First-principles data

the decomposition of adsorbed Mo(NH3)(PF3)4 to adsorbed Mo(PF3)4 and NH3 over the Mo/N-terminated (001) surface of β-Mo2N was studied in rev-vdW-DF2 (remark: further bonds break past the saddle), where its TS Mo···N distance (bond cleavage) equals 2.62 angstrom, its transition-state imaginary-mode wavenumber with immobile slab atoms, sign dropped equals 195 cm^-1, its net Bader charge of the adsorbate at the transition state equals -0.94 e and its zero-point energy contribution to the forward activation barrier equals -0.06 eV.